First-principles data

| Compound | Space group | System | Method | Remark | Surface energy [J/m2] |
|---|---|---|---|---|---|
| Ir₃Si₄ | #62 | (301)-oriented surface | r2SCAN | - | 1.59 |
| BaThO3 | R3c | (11-20) surface | r²SCAN+rVV10 | - | 1.11 |
| LiTa₃Os₄ | #141 | (103)-oriented surface | r2SCAN | - | 3.19 |
| MgIr₃O₆ | #4 | (011)-oriented surface | r2SCAN | - | 1.66 |
| NbNi₆Al | #123 | (100)-oriented surface, treated as non-magnetic | r2SCAN | - | 2.66 |
| Sc₂ZrGe₃ | #63 | (201)-oriented surface | r2SCAN | - | 1.32 |
| Ca₆Sn₂O | #225 | (331)-oriented surface | r2SCAN | may be polar | 0.86 |
| La₃AgO₆ | #10 | (110)-oriented surface | r2SCAN | - | 0.76 |